First-principles data

r2SCAN molecular dynamics run on fluorinated (-111)-oriented surface of monoclinic-phase HfO2 with fluorine at 18.3 atoms per square nanometre, one impact of a neutral 25 eV Ar atom, incident along the normal, aimed at a point 0.1 Å from the highest Hf atom, on a line that passes 0.54 Å from F 1.8 Å above the top and 0.10 Å from Hf at the top, slab at 0 K (remark: one trajectory, not a mean) finished: max. recoil energy (target F atoms) = 13.78 eV